First-principles data

Ge1 Ni2 Si1 Y2 [No. 187] / revTPSS / electronic DOS in a window of about ±0.2 eV centered on the Fermi energy: 0.846 states/eV per atom
Cu1 Ni3 Ti4 [No. 47] / optB88-vdW / electronic DOS in a window of about ±0.2 eV centered on the Fermi energy: 1.410 states/eV per atom
Ag1 Al1 Zr2 [No. 123], +0.5% [110] uniaxial strain / r2SCAN (remark: doubtful: the average over energy may be far from the value at the Fermi level itself, and can even change the other way) / electronic DOS in a window of about ±0.2 eV centered on the Fermi energy: 0.803 states/eV per atom
Hf1 Mg1 Pt1 Zn1 [No. 216], under biaxial strain of +0.75% in the (001) plane / LDA / electronic DOS in a window of about ±0.2 eV centered on the Fermi energy: 0.428 states/eV per atom / average Fermi velocity: 4.204 10⁵ m/s / strain-induced change in total energy: 0.842 meV atom⁻¹ / avg. in-plane stress (+ = tension): 1.165 GPa